First-principles data

compound  space group  theory  result
Gd3SbO3  C2/m, #12  r2SCAN meta-GGA  absolute value of the spin moment μ_S at the Gd site (SOC included) 6.81 Bohr magnetons
Ce2NpHfN6  P21/c  r2SCAN meta-GGA  absolute value of the spin moment μ_S at the Np site (SOC included) 0.96 Bohr magnetons
U2Rh3Si5  Ibam, #72  r2SCAN meta-GGA  absolute value of the spin moment μ_S at the U site (SOC included) 2.08 Bohr magnetons
FrBa2Ni2F9  R3m  r²SCAN+U  absolute value of the spin moment μ_S at the Ni site (SOC included) 1.73 Bohr magnetons
Sr3SbO6  R-3  r2SCAN meta-GGA  absolute value of the spin moment μ_S at the O site (SOC included) 0.16 Bohr magnetons; total m_s (with SOC) 1.00 μB per formula unit
Co2NiIr2  P-1, #2  r2SCAN meta-GGA  absolute value of the spin moment μ_S at the Co site (SOC included) 2.03 Bohr magnetons; absolute value of the spin moment μ_S at the Ni site (SOC included) 0.77 Bohr magnetons; absolute value of the spin moment μ_S at the Ir site (SOC included) 0.42 Bohr magnetons; total m_s (with SOC) 5.34 μB per formula unit
Tl2MnGeSe4  I-42m, #121  r²SCAN+rVV10  absolute value of the spin moment μ_S at the Mn site (SOC included) 4.30 Bohr magnetons
Fe2IrO6  Pnnm, #58  r²SCAN+U  absolute value of the spin moment μ_S at the Fe site (SOC included) 3.85 Bohr magnetons; absolute value of the spin moment μ_S at the Ir site (SOC included) 0.88 Bohr magnetons
LaZnFeSnO6  Pc, #7  r²SCAN+U  absolute value of the spin moment μ_S at the Fe site (SOC included) 3.89 Bohr magnetons
Ni3Pt2  R-3m, #166  r2SCAN meta-GGA  absolute value of the spin moment μ_S at the Pt site (SOC included) 0.19 Bohr magnetons; total m_s (with SOC) 2.93 μB per formula unit
KEu2I5  P21/c, #14  r²SCAN+rVV10  absolute value of the spin moment μ_S at the Eu site (SOC included) 6.92 Bohr magnetons; total m_s (with SOC) 13.96 μB per formula unit
UPu2F8  C2/m, #12  r²SCAN+U  absolute value of the spin moment μ_S at the U site (SOC included) 2.38 Bohr magnetons; absolute value of the spin moment μ_S at the Pu site (SOC included) 4.62 Bohr magnetons; total m_s (with SOC) 13.64 μB per formula unit